{"compound": "GeSi3C3Sn", "space_group": "Pm, No. 6", "method": "GGA-PBE", "formation energy from the elements [eV atom⁻¹]": 0.3}